DFT results

[TASK on r2SCAN geometries] InAlP2 (P-4m2) with Si replacing 1.56% of the P atoms, i.e. 3.4×10²⁰ Si atoms per cm³, ordered alloy, periodic array of neutral dopants, at the undoped r2SCAN lattice, no spin-orbit coupling (remark: not checked against measurements): shift on doping of the fourth-lowest level into which the valence band edge splits (minority spin) = 0.512 eV, spectral weight of the fourth-lowest level into which the valence band edge splits (minority spin) = 13 %